* orthorhombic Y3Co (#62): DFT-r2SCAN Fermi-level DOS projected onto Y 4d orbitals (per eV per Y atom) 0.94, Fermi-level DOS projected onto Co 3d orbitals (per eV per Co atom) 0.54
* cubic Mn3GeN (#221): DFT-r2SCAN mean Bader charge on manganese atoms 0.88 e, mean Bader charge on germanium atoms -0.96 e, mean Bader charge on nitrogen atoms -1.68 e
* orthorhombic Mn2Pd8S (#71): DFT-r2SCAN volume 15.2 A^3/atom
* monoclinic MnAl2 (#15): DFT-r2SCAN (remark: metallic, and in good metals electrons carry most of the heat) K/G 1.33, longitudinal elastic wave velocity (vl) 6.72 km/s, transverse speed of sound 4.11 km/s, average sound velocity 4.54 km/s, ΘD 559 K, lower limit of lattice thermal conductivity 1.4 W m-1 K-1
* trigonal SrPtGeO6 (#163): DFT-r2SCAN DOS effective mass md* of the conduction band 23 mₑ, effective density of states in the conduction band at 300 K 2.7e+21 cm⁻³, energy separation to the next conduction band of the same spin 0.00 eV, valence-band hole effective mass 1.6 mₑ, mdh* 3.7 mₑ, effective density of states in the valence band at 300 K 1.8e+20 cm⁻³
* elpasolite Cs2NaGdBr6: r2SCAN+rVV10 calculated E_gap 3.60 eV
* tetragonal Ni5Ga2Sb (#139): DFT-r2SCAN unsigned quadrupole coupling constant (QCC) of Sb 53.2 MHz, highest zero-field quadrupole resonance frequency of the Sb nuclei 16.0 MHz
* monoclinic MgRuO4 (#14): DFT-r2SCAN elastic constant C11 253 GPa, elastic constant C12 122 GPa, elastic constant C13 105 GPa, elastic constant C22 177 GPa, elastic constant C23 116 GPa, elastic constant C33 306 GPa
* triclinic C7H7BrN2S (#2): r2SCAN+rVV10 shifted to the HSE06 gap direct optical absorption onset E_onset at 1 μm⁻¹ 4.42 eV, calculated optical absorption onset relative to Eg 0.09 eV, direct optical absorption onset E_onset at 10 μm⁻¹ 4.49 eV, direct absorption coefficient at 589 nm 0.00 per μm, η_max of an ideal 0.5 μm thick solar cell (direct transitions only) 0.0 %
* tetragonal TaNi2Pt (#119): DFT-r2SCAN reflectance at a wavelength of 450 nm 56 %, reflectance at a wavelength of 550 nm 57 %, reflectance at a wavelength of 633 nm 52 %, reflectance at a wavelength of 650 nm 52 %
* tetragonal FeRuRh6 (#123): r2SCAN with spin–orbit coupling MAE density 0.19 MJ/m³, MCA energy 0.13 meV per magnetic atom
* MgNiIn3 (P21/m): DFT-r2SCAN unsigned quadrupole coupling constant (QCC) of Ni 3.54 MHz, highest zero-field quadrupole resonance frequency of the Ni nuclei 1.82 MHz
* hexagonal Ba3Pd2Ga4 (#187): DFT-r2SCAN ε′(633 nm) -5.6, imaginary part of the dielectric function at 633 nm 12
* MgZn11Al (C2/m): DFT-r2SCAN C_abs/V of a small sphere in water (400–700 nm) 5.7 μm²/μm³, C_abs/V of a small sphere in water (700–1350 nm) 1.7 μm²/μm³
* orthorhombic Sr2Pd5Ga4 (#69): DFT-r2SCAN ε′(633 nm) -7.6, imaginary part of the dielectric function at 633 nm 12
* tetragonal GaCrTeO6 (#102): r2SCAN+U ⟨V_Bader⟩(Ga) 6.9 Å^3, ⟨V_Bader⟩(Cr) 7.7 Å^3, ⟨V_Bader⟩(Te) 8.5 Å^3, ⟨V_Bader⟩(O) 11.8 Å^3
* cubic Ta3Al2 (#213): DFT-r2SCAN unsigned quadrupole coupling constant (QCC) of Al 3.59 MHz, highest zero-field quadrupole resonance frequency of the Al nuclei 1.08 MHz
* La2CoGa4Sn2 (I4/mmm): DFT-r2SCAN magnitude of the Co spin magnetic moment with spin-orbit coupling 1.23 Bohr magnetons
* Ti9O2N4 (P-3c1): DFT-r2SCAN interband ε2 averaged over 800–2500 nm 33
* rhombohedral Ba2PdCuAl6 (#166): DFT-r2SCAN volume 22.8 A^3/atom
* rhombohedral Ti4CrCo10Ge5 (#166): DFT-r2SCAN occupation n_3d per Ti atom 3.0, centre of gravity of the occupied Ti 3d states with respect to the Fermi energy -2.70 eV, occupation n_3d per Cr atom 5.1, centre of gravity of the occupied Cr 3d states with respect to the Fermi energy -1.93 eV, occupation n_3d per Co atom 7.9, centre of gravity of the occupied Co 3d states with respect to the Fermi energy -2.29 eV
* hexagonal Ta4GeB2As (#187): DFT-r2SCAN spectral position of the reflectivity minimum 410 nm, reflectance R(λ_dip) 42 %
* hexagonal ZrCuAuAl (#186): DFT-r2SCAN calculated electronic band gap Eg with SOC included 0.00 eV
* monoclinic Tl12O5Se (#12): r2SCAN+rVV10 mean Bader charge on thallium atoms 0.56 e, mean Bader charge on oxygen atoms -1.18 e, mean Bader charge on selenium atoms -0.83 e